DFT (r2SCAN) run on VMn (Pm-3m) finished: net magnetic moment = 0.1 μB per atom